Relaxed structures from a DFT study of the P vacancy at the perfect screw dislocation in InP (F-43m)

They can include metastable forms and reference structures, such as a clean host or a free molecule. Learned potentials proposed many of the starting structures, and made any amorphous part.

The defect in the dipole's cell (In288P287, charge +1), relaxed in r2SCAN:
575
Lattice="22.1075 -20.4519 2.0873 21.4886 20.4519 -2.0897 0 0 16.707" pbc="T T T"
In 31.314 10.637 -1.029
P 14.379 9.759 -0.838
P 28.901 9.807 -0.811
In 14.383 7.195 -0.719
In 16.793 10.605 -0.655
P 26.499 6.41 -0.594
P 21.646 9.804 -0.573
In 24.056 10.674 -0.613
P 16.787 13.164 -0.639
In 26.46 14.102 -0.647
P 19.25 6.379 -0.542
In 21.657 7.247 -0.516
P 24.048 13.232 -0.547
In 19.197 14.025 -0.528
In 19.282 3.826 -0.371
P 19.174 16.58 -0.375
In 21.577 17.459 -0.339
In 17.106 0.411 -0.038
In 24.183 0.448 -0.022
In 42.366 0.416 0.006
P 21.485 20.006 -0.039
P 28.925 -0.414 0.059
In 6.021 0.496 0.106
In 31.265 0.561 0.322
P 26.743 -3.81 0.428
In 14.697 -3.072 0.413
P 5.917 3.035 0.415
In 37.415 3.767 0.448
In 29.151 -2.929 0.532
P 12.346 -4.048 0.737
P 35.012 2.867 0.663
In 8.326 3.848 0.679
In 12.281 -6.566 0.816
P 8.327 6.416 0.783
P 31.624 -7.205 0.857
In 32.546 7.25 0.926
P 10.744 9.782 1.011
P 32.55 9.806 1.03
In 10.744 7.215 1.128
P 9.834 -7.256 1.178
In 34.011 -6.313 1.169
P 33.972 -3.712 1.204
In 13.163 10.609 1.219
P 30.109 6.522 1.268
In 27.694 10.692 1.306
P 13.234 2.896 1.381
In 30.107 3.997 1.365
P 15.61 6.355 1.408
P 27.696 13.255 1.403
In 15.566 14.012 1.435
P 11.157 -0.612 1.524
In 18.023 7.21 1.528
In 25.284 7.277 1.495
P 18.011 9.769 1.451
P 25.28 9.834 1.462
In 20.423 10.632 1.515
P 4.942 -3.791 1.636
In 36.413 -3.011 1.585
In 7.34 -2.88 1.56
In 15.629 3.793 1.585
P 22.877 6.404 1.58
P 20.41 13.19 1.56
In 22.82 14.059 1.56
P 27.742 3.021 1.681
In 22.899 3.85 1.746
P 22.784 16.613 1.733
P 20.499 2.969 1.75
P 36.266 -0.461 1.912
In 13.467 0.387 2.008
P 18.204 -0.461 2.123
P 25.348 -0.415 2.122
In 20.595 0.425 2.08
In 38.702 0.399 2.057
In 2.379 0.45 2.078
In 27.718 0.466 2.094
P 7.237 -0.358 2.171
P 20.807 -17.489 2.395
In 23.21 -16.602 2.408
P 23.095 -3.838 2.401
In 18.279 -3.011 2.392
P 15.881 -3.889 2.529
In 25.495 -2.956 2.462
P 38.664 2.933 2.489
In 4.717 3.873 2.52
P 23.179 -14.048 2.562
In 18.334 -13.253 2.603
In 25.587 -13.179 2.644
In 20.734 -9.822 2.614
P 20.721 -7.265 2.561
In 23.127 -6.392 2.571
P 15.921 -14.126 2.709
P 18.325 -10.695 2.666
P 25.583 -10.618 2.672
P 27.995 -7.183 2.724
In 15.891 -6.443 2.666
P 30.445 -3.753 2.716
In 11.038 -3.018 2.697
In 27.991 -9.744 2.814
P 9.553 3.124 2.84
In 33.781 3.818 2.838
In 13.486 -9.848 2.884
P 13.487 -7.296 2.92
In 30.412 -6.331 2.904
P 33.787 6.374 2.956
In 9.485 0.587 3.09
P 35.267 -7.281 3.238
In 31.276 0.645 3.177
In 31.33 10.684 3.156
In 8.625 -6.333 3.312
P 11.981 6.351 3.268
In 32.845 -3.024 3.411
P 31.352 3.177 3.429
In 11.989 3.778 3.394
In 28.884 7.338 3.384
P 14.371 9.778 3.36
P 28.903 9.883 3.393
P 8.663 -3.76 3.512
In 14.389 7.211 3.466
In 16.789 10.613 3.523
P 16.778 13.174 3.54
In 26.463 14.081 3.53
P 37.668 -3.88 3.646
P 19.245 6.363 3.637
P 26.493 6.449 3.592
P 21.646 9.793 3.603
In 24.058 10.662 3.566
P 24.049 13.219 3.628
P 16.858 2.931 3.727
In 26.503 3.897 3.734
In 21.654 7.235 3.664
In 19.191 14.033 3.651
In 3.701 -2.959 3.773
In 40.072 -3.015 3.81
In 19.269 3.805 3.813
P 19.159 16.591 3.811
In 21.565 17.468 3.846
P 24.114 3.008 3.859
P 39.991 -0.464 4.089
P 3.53 -0.424 4.158
P 21.803 -0.441 4.188
P 29.07 -0.325 4.196
In 16.91 0.394 4.153
In 35.316 0.4 4.153
In 42.388 0.42 4.152
In 5.904 0.451 4.246
In 24.17 0.466 4.177
P 21.455 20.015 4.155
P 14.47 -0.478 4.258
P 24.423 -17.456 4.478
In 19.584 -16.643 4.507
P 19.493 -3.869 4.489
In 21.89 -2.989 4.47
In 19.517 -6.422 4.647
P 26.741 -3.783 4.591
In 14.636 -3.025 4.592
P 33.015 -0.62 4.581
P 5.941 3.014 4.594
In 37.459 3.797 4.628
P 19.555 -14.087 4.674
P 26.798 -14.024 4.738
In 21.964 -13.209 4.657
P 21.953 -10.651 4.704
In 24.363 -9.779 4.747
P 17.114 -7.295 4.739
P 24.354 -7.219 4.679
In 29.137 -2.874 4.676
In 14.72 -13.264 4.833
In 17.122 -9.848 4.769
In 26.762 -6.346 4.776
P 35.063 2.897 4.808
In 29.206 -13.174 4.925
P 14.716 -10.715 4.927
P 29.201 -10.618 4.918
P 12.195 -3.77 4.889
In 8.324 3.961 4.901
P 31.626 -7.253 5.027
In 12.231 -6.362 4.988
P 8.312 6.494 4.974
In 31.622 -9.814 5.146
In 32.553 7.243 5.088
P 10.745 9.792 5.192
P 32.549 9.799 5.201
In 10.75 7.228 5.304
P 9.833 -7.205 5.365
In 34.075 -6.567 5.353
P 34.14 -4.043 5.385
P 30.117 6.503 5.448
In 13.163 10.603 5.446
In 30.08 3.974 5.511
In 27.685 10.687 5.523
P 13.215 2.834 5.594
P 15.602 6.33 5.587
P 18.01 9.763 5.622
P 27.679 13.244 5.602
In 15.571 13.989 5.636
In 7.364 -2.927 5.712
In 18.015 7.201 5.702
In 25.281 7.275 5.694
P 25.273 9.83 5.652
In 20.423 10.631 5.688
P 20.417 13.191 5.73
In 22.828 14.064 5.732
P 4.952 -3.813 5.808
In 36.489 -3.082 5.765
P 27.716 3.058 5.848
In 15.614 3.762 5.774
P 22.876 6.404 5.766
P 20.508 2.969 5.932
In 22.907 3.851 5.938
P 22.802 16.621 5.9
In 9.46 0.55 6.043
P 36.565 -0.534 6.143
P 18.217 -0.468 6.23
In 20.607 0.424 6.244
In 38.904 0.405 6.249
In 27.734 0.518 6.188
P 7.119 -0.42 6.299
P 25.385 -0.409 6.293
In 2.367 0.45 6.292
In 13.36 0.35 6.442
P 20.805 -17.488 6.568
In 23.207 -16.607 6.58
P 23.107 -3.828 6.588
In 18.271 -3.014 6.553
In 25.509 -2.956 6.641
P 23.18 -14.052 6.737
P 20.728 -7.256 6.746
P 15.875 -3.9 6.663
P 38.69 2.928 6.667
In 4.713 3.872 6.672
In 18.346 -13.238 6.782
In 25.588 -13.18 6.822
P 25.575 -10.623 6.848
In 20.741 -9.813 6.795
In 15.891 -6.454 6.826
In 23.135 -6.385 6.752
P 30.385 -3.816 6.841
P 33.012 -0.66 6.811
P 15.935 -14.103 6.897
P 18.332 -10.682 6.851
P 27.974 -7.212 6.892
In 13.484 -9.851 7.019
In 27.987 -9.772 6.985
P 13.478 -7.297 7.018
P 9.542 2.987 6.97
In 33.818 3.799 6.965
In 30.389 -6.382 7.06
In 11.042 -3.126 7.132
P 33.773 6.353 7.125
In 32.818 -3.187 7.348
In 31.318 10.639 7.339
P 11.966 6.347 7.442
P 35.262 -7.289 7.517
In 8.604 -6.353 7.511
In 31.015 0.652 7.548
In 11.939 3.779 7.546
P 14.385 9.743 7.549
P 11.153 -0.611 7.615
P 31.363 3.112 7.55
In 14.385 7.182 7.647
In 28.912 7.256 7.601
P 28.904 9.814 7.586
P 8.612 -3.795 7.729
In 16.798 10.595 7.704
In 24.054 10.676 7.748
P 16.796 13.153 7.724
In 26.46 14.103 7.717
P 19.248 6.381 7.814
P 26.498 6.428 7.786
In 21.655 7.25 7.842
P 21.644 9.806 7.782
P 24.047 13.234 7.81
In 19.203 14.02 7.828
P 37.66 -3.904 7.879
In 3.719 -2.944 7.94
P 16.886 2.942 7.909
In 40.061 -3.031 8.012
P 24.13 2.996 8.05
In 19.282 3.829 7.987
In 26.523 3.88 7.956
P 19.181 16.576 7.987
In 21.582 17.458 8.018
In 35.178 0.392 8.092
P 3.618 -0.404 8.336
In 17.105 0.413 8.324
P 21.488 20.004 8.326
P 14.774 -0.529 8.409
P 39.985 -0.484 8.354
P 21.826 -0.425 8.376
P 28.942 -0.428 8.369
In 42.374 0.416 8.373
In 24.236 0.455 8.394
In 6.02 0.495 8.46
In 21.884 -2.977 8.649
P 24.416 -17.453 8.657
In 19.6 -16.63 8.688
P 19.482 -3.857 8.663
In 21.97 -13.208 8.833
In 19.507 -6.415 8.825
P 26.74 -3.801 8.77
In 14.698 -3.071 8.771
P 5.917 3.035 8.77
In 37.417 3.751 8.789
P 19.562 -14.08 8.852
P 26.801 -14.022 8.916
P 21.956 -10.652 8.883
In 17.107 -9.844 8.949
In 24.365 -9.783 8.927
P 17.098 -7.285 8.919
P 24.354 -7.225 8.857
In 29.163 -2.981 8.879
In 14.704 -13.25 9.009
In 26.762 -6.361 8.954
P 35.001 2.837 8.968
In 8.326 3.85 9.034
In 29.204 -13.15 9.135
P 14.689 -10.69 9.103
P 29.206 -10.595 9.107
P 12.347 -4.047 9.094
P 8.327 6.419 9.138
P 31.614 -7.22 9.204
In 12.283 -6.565 9.174
In 31.632 -9.791 9.329
In 32.551 7.2 9.281
P 10.742 9.79 9.368
P 32.546 9.762 9.384
P 9.835 -7.255 9.54
In 34.008 -6.367 9.546
In 10.743 7.221 9.484
P 33.96 -3.765 9.587
P 30.158 6.337 9.645
In 13.156 10.624 9.592
P 13.231 2.895 9.737
In 27.691 10.69 9.691
In 30.178 3.762 9.809
P 15.61 6.351 9.773
P 18.013 9.767 9.81
P 25.276 9.836 9.826
P 27.694 13.253 9.77
In 15.571 14.006 9.793
In 36.405 -3.057 9.944
In 7.341 -2.878 9.917
P 11.153 -0.612 9.878
In 15.626 3.79 9.943
P 22.871 6.405 9.94
In 18.021 7.208 9.885
In 25.276 7.279 9.873
In 20.422 10.632 9.871
P 20.412 13.189 9.917
In 22.82 14.061 9.916
P 4.943 -3.789 9.994
P 20.5 2.967 10.107
P 27.757 3.001 10.054
In 22.898 3.852 10.112
P 22.788 16.614 10.089
P 36.229 -0.496 10.289
In 13.461 0.387 10.364
In 20.604 0.423 10.443
In 38.702 0.378 10.426
In 2.381 0.452 10.434
P 18.211 -0.463 10.479
P 7.238 -0.357 10.525
P 25.51 -0.402 10.503
In 27.929 0.486 10.54
In 18.28 -3.014 10.747
P 20.805 -17.489 10.754
In 23.209 -16.602 10.764
P 23.113 -3.828 10.757
In 25.517 -2.952 10.826
P 38.64 2.914 10.847
P 23.178 -14.048 10.918
P 20.726 -7.263 10.916
In 23.133 -6.386 10.927
P 15.882 -3.896 10.884
In 4.719 3.877 10.875
In 18.329 -13.259 10.956
In 25.587 -13.179 10.999
P 18.322 -10.701 11.021
P 25.583 -10.618 11.027
In 20.732 -9.822 10.969
In 15.887 -6.452 11.021
P 15.914 -14.141 11.058
P 27.991 -7.183 11.075
P 30.403 -3.762 11.059
In 11.036 -3.02 11.053
In 13.479 -9.87 11.24
In 27.991 -9.743 11.167
P 9.554 3.128 11.194
In 33.737 3.726 11.19
P 13.483 -7.314 11.276
In 30.412 -6.336 11.252
P 33.769 6.293 11.311
In 9.486 0.591 11.444
In 31.324 10.654 11.508
P 35.26 -7.261 11.626
In 32.742 -2.736 11.618
P 11.98 6.357 11.623
In 8.623 -6.335 11.671
In 11.988 3.783 11.748
In 28.924 7.239 11.737
P 14.37 9.787 11.72
P 28.913 9.805 11.741
P 31.459 2.666 11.797
In 14.386 7.219 11.825
P 8.661 -3.762 11.868
P 26.502 6.423 11.946
In 16.79 10.616 11.88
In 24.049 10.665 11.924
P 16.779 13.176 11.9
In 26.457 14.091 11.886
P 37.663 -3.887 12.011
P 19.239 6.36 11.991
In 21.645 7.237 12.019
P 21.641 9.794 11.959
P 24.046 13.222 11.984
In 19.191 14.032 12.007
In 3.703 -2.954 12.128
P 16.854 2.925 12.08
In 26.517 3.872 12.126
In 40.069 -3.024 12.168
P 24.123 2.991 12.211
In 19.263 3.803 12.164
P 19.16 16.588 12.166
In 21.565 17.468 12.2
P 39.976 -0.475 12.46
P 3.535 -0.419 12.512
P 21.843 -0.443 12.532
In 16.901 0.387 12.502
In 24.229 0.446 12.53
In 42.377 0.416 12.513
In 35.366 0.469 12.522
P 21.459 20.015 12.506
P 14.462 -0.485 12.609
In 31.851 0.041 12.601
In 5.908 0.456 12.6
P 29.238 -0.394 12.651
P 24.425 -17.453 12.833
P 19.497 -3.874 12.842
In 21.896 -2.991 12.825
In 19.57 -16.653 12.863
In 14.631 -3.032 12.944
P 5.945 3.019 12.948
P 19.544 -14.097 13.029
In 21.955 -13.217 13.012
P 24.349 -7.228 13.035
In 19.512 -6.43 13.001
P 26.726 -3.807 12.957
In 37.434 3.768 12.996
P 26.803 -14.018 13.092
P 21.946 -10.658 13.059
In 17.108 -9.868 13.123
In 24.357 -9.787 13.102
P 17.108 -7.311 13.093
In 26.759 -6.363 13.137
In 29.123 -2.936 13.08
In 14.698 -13.308 13.186
P 12.191 -3.782 13.242
P 34.998 2.9 13.217
In 29.211 -13.161 13.279
P 14.702 -10.752 13.281
P 29.21 -10.602 13.272
In 12.225 -6.377 13.341
In 8.327 3.969 13.255
P 8.316 6.504 13.327
P 31.622 -7.216 13.382
In 32.529 7.193 13.44
In 31.629 -9.782 13.501
P 10.744 9.813 13.544
P 32.54 9.758 13.549
P 34.033 -3.821 13.647
P 9.829 -7.23 13.716
In 34.032 -6.383 13.668
In 10.753 7.245 13.657
P 30.143 6.309 13.771
In 13.149 10.668 13.776
In 27.684 10.678 13.845
P 13.214 2.832 13.946
In 30.179 3.718 13.864
P 15.603 6.328 13.938
P 27.678 13.237 13.942
In 25.277 7.266 14.037
P 18.01 9.763 13.978
P 25.272 9.823 13.997
In 20.42 10.632 14.044
In 15.559 14.016 13.982
In 36.439 -3.067 14.1
In 7.363 -2.925 14.066
In 15.612 3.761 14.126
P 22.871 6.399 14.112
In 18.013 7.202 14.057
P 20.415 13.191 14.086
In 22.825 14.066 14.087
P 4.951 -3.806 14.163
P 27.74 2.989 14.198
P 20.501 2.964 14.277
In 22.901 3.845 14.279
P 22.801 16.622 14.254
In 9.462 0.553 14.397
P 36.467 -0.533 14.536
P 18.211 -0.476 14.571
P 25.432 -0.417 14.644
In 20.599 0.417 14.569
In 38.84 0.385 14.604
In 2.368 0.453 14.643
In 27.835 0.457 14.606
P 7.121 -0.417 14.652
In 13.357 0.349 14.794
P 20.797 -17.492 14.923
In 23.202 -16.609 14.933
P 23.105 -3.837 14.944
In 18.266 -3.021 14.902
P 15.87 -3.91 15.013
In 25.506 -2.957 15.01
P 38.674 2.915 15.029
In 4.714 3.875 15.024
P 23.179 -14.053 15.09
In 18.329 -13.257 15.138
In 20.731 -9.824 15.149
P 20.722 -7.266 15.1
In 23.13 -6.393 15.108
In 25.588 -13.177 15.175
P 18.32 -10.699 15.206
P 25.581 -10.62 15.201
In 15.883 -6.465 15.178
P 30.413 -3.782 15.227
P 15.913 -14.13 15.257
In 27.994 -9.761 15.34
P 27.99 -7.201 15.251
P 32.845 -0.368 15.315
P 9.544 2.99 15.322
In 13.471 -9.875 15.372
P 13.471 -7.317 15.369
In 30.403 -6.34 15.429
In 11.04 -3.129 15.483
In 33.687 3.802 15.458
P 33.76 6.361 15.493
In 32.811 -2.897 15.677
P 35.235 -7.208 15.818
P 11.967 6.351 15.791
In 8.602 -6.358 15.857
In 11.942 3.783 15.898
In 28.908 7.246 15.861
P 11.153 -0.612 15.967
P 31.31 2.992 16.028
P 8.611 -3.8 16.08
P 37.639 -3.881 16.212
In 3.717 -2.94 16.294
P 16.886 2.94 16.259
In 26.526 3.856 16.287
In 40.048 -3.026 16.355
P 24.119 2.994 16.384
In 35.027 0.397 16.508
P 39.976 -0.481 16.691
P 3.618 -0.401 16.688
P 21.786 -0.436 16.706
P 14.775 -0.53 16.757
P 24.417 -17.45 17.008
In 19.586 -16.641 17.043
P 19.471 -3.864 17.015
In 21.872 -2.984 16.997
P 19.556 -14.089 17.205
In 21.965 -13.214 17.185
P 21.953 -10.658 17.234
P 24.352 -7.231 17.212
In 19.501 -6.42 17.177
P 26.804 -14.019 17.269
In 17.101 -9.849 17.302
In 24.362 -9.788 17.279
P 17.093 -7.29 17.271
In 26.76 -6.364 17.31
In 14.692 -13.257 17.373
In 29.206 -13.145 17.489
P 14.684 -10.695 17.457
P 29.211 -10.589 17.462
In 31.635 -9.776 17.686
